{"compound": "Ti2AlC", "space_group": "P6_3/mmc", "system": "vacancy-mediated Bi diffusion, on the Al sublattice, in a pair with one Al vacancy", "method": "DFT (r2SCAN)", "Q_Bader(Bi), lowest-energy state [e]": -1.25, "μ(Bi) in the lowest-energy state [μ_B]": 0, "relaxation volume in the lowest-energy state [Å³]": 5.9, "shortest Bi-Ti distance in the lowest-energy state [Å]": 2.85, "shortest Bi-Al distance in the lowest-energy state [Å]": 3.17}
{"compound": "NiSi (nickel monosilicide)", "space_group": "Pnma", "system": "vacancy-mediated Bi diffusion, Si sublattice, paired with V_Si, lattice parameters b < a < c", "method": "DFT (r2SCAN)", "Bader atomic charge of bismuth in the transition-state configuration [e]": 0.41, "Bi magnetic moment at the saddle point [μ_B]": 0, "V_rel (saddle point) [Å³]": 13.1, "shortest Bi-Ni interatomic distance at the saddle point [Å]": 2.44, "shortest Bi-Si interatomic distance at the saddle point [Å]": 2.78}